First-principles data

Q: What does vdW-DF3-opt2 give for Ti3NTe (space group Cmcm)?
A: The average DOS within approximately ±0.4 eV of the Fermi level is 0.723 states/eV per atom.

Q: What does HSE12s give for the cubic polonium(111) surface (space group Pm-3m) (11.4 Å thick layer) (remark: doubtful: it includes the strain energy of another functional's geometry)?
A: The surface energy σ is 0.26 J/m².

Q: What does r2SCAN+D3(BJ) give for trigonal SnZrNb2S8 (space group P3m1)?
A: The average DOS within approximately ±0.4 eV of the Fermi level is 0.344 states/eV per atom.

Task: estimate the rMS-RPBEl result for a neutral native Ag interstitial in hexagonal PdAuAg6 (space group P-6m2) (24-site supercell, all Δμ = 0 relative to the elemental phases) (remark: doubtful: it includes the strain energy of another functional's geometry).
Answer: ΔEf 2.90 eV

Q: What does r2SCAN meta-GGA give for the (10-10) surface of Y3RhIn2Al3 (space group P-62m) (12.3 Å film)?
A: The WF is 3.51 eV.

Q: What does DFT-LDA give for rhombohedral RbK3ZnP2 (space group R3m) (remark: doubtful: it includes the strain energy of another functional's geometry)?
A: The enthalpy of mixing ΔH_mix from the R-3m end members K4ZnP2 and Rb4ZnP2 is 2.449 meV atom⁻¹.

Q: What does r2SCAN+SOC give for trigonal Co5Ag3 (space group P3m1)?
A: The average DOS within approximately ±0.4 eV of the Fermi level is 0.727 states/eV per atom, the largest local magnetic moment (spin contribution) is 2.035 Bohr magnetons and the largest single-atom μ_orb (magnitude) is 0.105 Bohr magnetons.

Task: estimate the rev-vdW-DF2 result for neutral interstitial H in monoclinic K2ThSnSe4 (space group P2/m) (cell size N_atoms = 32) (remark: doubtful).
Answer: M_tot per cell 0.013 Bohr magnetons and largest local magnetic moment (spin contribution) 0.001 Bohr magnetons

Task: estimate the r2SCAN meta-GGA result for orthorhombic Zr4Cu6AlGa (space group Fmm2).
Answer: volume per atom 15.8 A^3/atom

Task: estimate the HSE06 hybrid DFT result for a neutral Li vacancy in tetragonal LiZr3 (space group I4/mmm) (Zr-rich case, periodic cell with 32 atoms) (remark: doubtful: it includes the strain energy of another functional's geometry).
Answer: ΔEf 2.74 eV

Q: What does r2SCAN+rVV10 give for an Ag-for-Mg substitution (4-fold site) in tetragonal magnesium boronitride (space group P4/mmm) (sublattice concentration 1/24)?
A: The M_tot per cell is 0.926 Bohr magnetons and the largest local magnetic moment (spin contribution) is 0.271 Bohr magnetons.

Q: What does HSE06 hybrid DFT give for the monoclinic BaAgI3(001) surface (space group C2/m) (10.2 Å thick layer)?
A: The avg. NN distance rNN is 2.945 angstrom, the geometric slab thickness excluding atomic radii is 9.888 angstrom and the shortest interatomic distance d_min is 2.780 angstrom.

Task: estimate the DFT-LDA result for the (10-10) surface of Hf6GaBi2 (space group P-62m) (6.6 Å film) (remark: doubtful: it includes the strain energy of another functional's geometry).
Answer: surface energy σ 1.54 J/m²

Task: estimate the r2SCAN meta-GGA result for a neutral Zr vacancy (site 1 of 2) in orthorhombic Zr3NbC4 (space group Cmmm) (cell size N_atoms = 32).
Answer: average DOS within approximately ±0.4 eV of the Fermi level 0.218 states/eV per atom

Q: What does r2SCAN+D3(BJ)-ATM give for Ag2AuGaF6 (space group C2/m) (remark: doubtful: it includes the strain energy of another functional's geometry)?
A: The ΔHf is -1.77 eV atom⁻¹.

Q: What does r2SCAN+SOC give for the orthorhombic Ba3Pd2Ga2(100) surface (space group Immm) (8.7 Å thick layer)?
A: The WF is 2.60 eV.